Q: What does r2SCAN + Boltzmann transport with a constant mean free path give for copper (Fm-3m, no. 225) (after r2SCAN structural relaxation) (remark: not checked against measurements)?
A: The [ρ(B) − ρ(0)]/ρ(0) (orbital, B ⊥ J, mean of three axes, Bλ = 100 T nm) is 0.027 %, the [ρ(B) − ρ(0)]/ρ(0) (orbital, B ⊥ J, mean of three axes, Bλ = 1000 T nm) is 2.0 %, the three-axis-averaged longitudinal orbital magnetoresistance at Bλ = 100 T·nm is 0.062 % and the three-axis-averaged longitudinal orbital magnetoresistance at Bλ = 1000 T·nm is 4.7 %.

Task: estimate the r2SCAN meta-GGA result for an arsenic-on-gallium antisite defect paired with interstitial hydrogen (As_Ga–H_i) in zinc blende gallium arsenide (F-43m, no. 216) (charge +1, atom: As with 4 As at 2.48 to 3.05 Å, part of the defect).
Answer: ground-state q_Bader(As) 0.09 e and As Bader charge variation ΔQ with respect to the perfect lattice 0.76 e

Q: What does DFT (PBEsol) give for carbon (Fd-3m, no. 227) (isotropic in-plane tensile strain, (111) orientation, out-of-plane lattice spacing optimized)?
A: The average in-plane true stress at 24% biaxial strain is 97.4 GPa and the average in-plane true stress at 26% biaxial strain is 95.4 GPa.

Task: estimate the PBEsol (partly with r2SCAN force constants) + T-matrix and Boltzmann transport result for Li on In's site in zinc-blende InP (F-43m) (charge -2, no free-carrier scattering, 1e20 defects/cm³) (remark: the same calculation in r2SCAN missed its lab check on dopants that give free carriers; the change in the bonds probably reaches beyond the atoms calculated).
Answer: average phonon-defect scattering rate at 0.5 THz due to the mass difference only 0.049 ns⁻¹, average phonon-defect scattering rate at 1 THz due to the mass difference only 0.87 ns⁻¹, average phonon-defect scattering rate at 1.5 THz due to the mass difference only 5.7 ns⁻¹, average phonon-defect scattering rate at 2 THz due to the mass difference only 28 ns⁻¹ and average phonon-defect scattering rate at 3 THz due to the mass difference only 240 ns⁻¹

Task: estimate the r2SCAN meta-GGA result for a Zn atom (bonded to 3 O; 3.53 Å from the defect) at interstitial H (charge -1; as H on metal; nearest metals Zn at 1.7 Å, Zn at 1.7 Å, Zn at 2.9 Å, Ga at 3.0 Å and Zn at 3.3 Å) in amorphous 1:3:6 indium-gallium-zinc oxide (remark: such values missed their lab check; a learned potential made the glass; usually not the lowest form at this charge; includes a lasting rearrangement of the glass).
Answer: C_Q(⁶⁷Zn) 57.2 MHz and η (EFG) 0.55

Q: What does r2SCAN ΔSCF on r2SCAN+rVV10 geometries give for a surface Al atom (bonded to 6 O; 3.3 Å below the surface's top heavy atom; one of 14 alike) of hydroxyl-terminated alpha-Al2O3(0001) with 5.1 terminal and 5.1 bridging OH groups per square nanometer?
A: The Al 2p3/2 core-level shift with respect to the substrate line is -0.26 eV, the Al 2p3/2 CLS in the initial-state approximation, relative to the substrate peak is -0.38 eV and the final-state component of the Al 2p3/2 CLS (referenced to the substrate line) is 0.12 eV.

Q: What does PBEsol (partly with r2SCAN force constants) + T-matrix and Boltzmann transport give for a hydrogen-for-phosphorus substitution (H_P) in zinc blende boron phosphide (F-43m, no. 216) (neutral charge state, relaxed off-site H, defect density 1e20 cm^-3) (remark: the same calculation in r2SCAN missed its lab check; from a small supercell, whose images affect the defect strongly)?
A: The LTC at 300 K with the defect modelled solely by its mass difference ΔM is 336 W m-1 K-1 and the phonon thermal conductivity at 300 K with defect-induced force-constant changes but no mass difference is 132 W m-1 K-1.

Task: estimate the PBEsol on r2SCAN geometries result for Cu on W's site in W2C (P-31m) (remark: not checked against measurements).
Answer: Cu impurity formation energy, referenced to bulk Cu and bulk W 1.30 eV

Q: What does RPBE ΔSCF on r2SCAN+rVV10 geometries give for a C atom (in C3H9Si; bonded to 3 H and Si) of reacted SiMe3Cl (split into C3H9Si (on Ru) and Cl (on Ru)) on bare Ru(0001) (coverage 0.99 per nm²) (remark: not checked against measurements; other products may be lower)?
A: The work-function-corrected C 1s BE shift (adsorbate-free surface Φ added) relative to C bonded to 3 H and Si in gas-phase TMSCl is -1.65 eV.

Q: What does HSE06 on r2SCAN geometries give for an O atom (bonded to 2 In and 1 Ga at 1.88 to 2.15 Å) in amorphous InGaO_x (In/Ga = 1/1) (pristine, quenched model 2) (remark: such values missed their lab check; a learned potential made the glass)?
A: The ¹⁷O C_Q is 5.61 MHz.

Q: What does harmonic transition-state theory on RPBE//rev-vdW-DF2 give for the reaction Cu(acac)2* → Cu(CH3C(O)CHC(CH2)O)(acac)* + H* on Al-terminated θ-CuAl2(001) precovered with 21.9 Cu per nm² (1.83 nm² cell, acac: acetylacetonate) (remark: counts from the reactant's rearranged layer; the top may be too high, as its layer is in a higher form than the reactant's; the layer is metastable; may be too fast, as any rise to the separated fragments isn't counted)?
A: The log₁₀ of the surface reaction probability per collision from the gas phase at 300 °C is -11.5.

Q: What does RPBE ΔSCF on r2SCAN+rVV10 geometries give for an N atom (bonded to 2 C, and to Ta of the surface) of intact adsorbed pyridine on uncovered, distorted (100) face of TaN in its cubic phase (θ = 0.65 nm⁻²) (remark: not checked against measurements; the thin slab distorts; the surface is metastable, as it has a lower form; the slab is probably too thin, so it may be 0.4 eV off)?
A: The core-level N 1s binding-energy shift (relative to N bonded to 2 C in gaseous pyridine, after adding the adsorbate-free surface's work function) is -3.00 eV.